{"compound": "Heusler ErCu₂In", "system": "(1 1 0) slab, 9.2 Å thin film", "method": "DFT-PBEsol", "DOS within ~0.2 eV of EF [states/eV per atom]": 2.281, "spin polarization P close to the Fermi level [%]": -75.36, "largest atomic spin magnetic moment [μB]": 2.548}
{"compound": "InGa₃Al₂N₆", "space_group": "Pmm2", "method": "MACE-MPA-0 (machine-learned potential)", "bulk modulus K [GPa]": 162}
{"compound": "lithium aluminum disulfide (LiAlS₂)", "space_group": "R3m", "method": "DFT (LDA)", "cell volume per atom [Å³ per atom]": 16.7}
{"compound": "fluorite-type radium fluoride", "method": "mBEEF", "computed bandgap [eV]": 6.71}
{"compound": "Pd₂CuSn", "space_group": "P4/mmm", "method": "OFR2", "DOS within ~0.4 eV of EF [states/eV per atom]": 0.415}
{"compound": "InGeTe", "space_group": "R3̄m", "system": "atomically thin sheet, 2-layer-thick film", "method": "MACE-MPA-0+D3(BJ) (machine-learned potential)", "cleavage energy Ecl [J m-2]": 0.30}
{"compound": "Mg₆In₂Ga", "space_group": "Immm", "method": "DFT (LDA)", "remark": "doubtful: it includes the strain energy of another functional's geometry", "formation energy referenced to the I4/mmm phases of Mg₈Ga and In₈Ga [meV atom⁻¹]": -92.86}
{"compound": "NaCl-type hafnium carbide", "system": "Ga atom occupying a Hf lattice site, site fraction 1/16", "method": "r²SCAN-L", "substitution energy E_sub [eV]": 5.82}